Calculated properties

compound	symmetry	functional	computed direct band gap [eV]
InOsO4	I4_1md, #109	HSE	1.68
Mg2BeO3	Cmc2_1, #36	r²SCAN	4.81
La2WO5	I4/m	r²SCAN	0.88
ZnBeSe2	Pna2_1, #33	HSE	3.64